Calculated properties

TiAuIn2 (P4/mmm) by r2SCAN -> density of states within about 0.2 eV of the Fermi level 0.540 states/eV per atom, mean Fermi velocity 4.472 10⁵ m/s